First-principles data

Q: What does r²SCAN+rVV10 with HSE06 band edges give for the 2D heterostructure PtSeS/WTeS?
A: The CBO (PtSeS relative to WTeS) is -0.215 eV.

Q: What does r²SCAN+rVV10 with HSE06 band edges give for phosphorene on WS2?
A: The CBO (phosphorene relative to WS2) is -0.0174 eV.

Q: What does r²SCAN+rVV10 with HSE06 band edges give for the 2D heterostructure Bi2Te3/WSe2?
A: The CBO (Bi2Te3 relative to WSe2) is -1.46 eV.

Q: What does r²SCAN+rVV10 with HSE06 band edges give for the 2D heterostructure LaOCl/HfS2?
A: The CBO (LaOCl relative to HfS2) is 2.73 eV.

Task: estimate the r²SCAN+rVV10 with HSE06 band edges result for the 2D heterostructure HfSSe/W0.25Mo0.75Te2.
Answer: CBO (HfSSe relative to W0.25Mo0.75Te2) -1.02 eV

Q: What does r²SCAN+rVV10 with HSE06 band edges give for PbO on HgI2?
A: The CBO (PbO relative to HgI2) is 1.90 eV.

Task: estimate the r²SCAN+rVV10 with HSE06 band edges result for PtTe2 on PbI2.
Answer: CBO (PtTe2 relative to PbI2) 0.347 eV

Q: What does r²SCAN+rVV10 with HSE06 band edges give for ZrNBr on HfS2?
A: The CBO (ZrNBr relative to HfS2) is 0.470 eV.

Q: What does r²SCAN+rVV10 with HSE06 band edges give for the 2D heterostructure ScOBr/GaS?
A: The CBO (ScOBr relative to GaS) is 0.231 eV.

Q: What does r²SCAN+rVV10 with HSE06 band edges give for the 2D heterostructure W0.75Mo0.25Se2/InSe?
A: The CBO (W0.75Mo0.25Se2 relative to InSe) is 0.438 eV.

Task: estimate the r²SCAN+rVV10 with HSE06 band edges result for ScOBr on WSTe.
Answer: CBO (ScOBr relative to WSTe) -0.344 eV

Q: What does r²SCAN+rVV10 with HSE06 band edges give for the 2D heterostructure MoSeTe/WSe2?
A: The CBO (MoSeTe relative to WSe2) is 0.0833 eV.

Task: estimate the r²SCAN+rVV10 with HSE06 band edges result for InOCl on HfS2.
Answer: CBO (InOCl relative to HfS2) 0.420 eV

Q: What does r²SCAN+rVV10 with HSE06 band edges give for the 2D heterostructure ZrSeS/MoSeS?
A: The CBO (ZrSeS relative to MoSeS) is -0.502 eV.

Task: estimate the r²SCAN+rVV10 with HSE06 band edges result for the 2D heterostructure W0.75Mo0.25S2/WSe2.
Answer: CBO (W0.75Mo0.25S2 relative to WSe2) -0.401 eV

Q: What does r²SCAN+rVV10 with HSE06 band edges give for InOCl on arsenene?
A: The CBO (InOCl relative to arsenene) is -0.851 eV.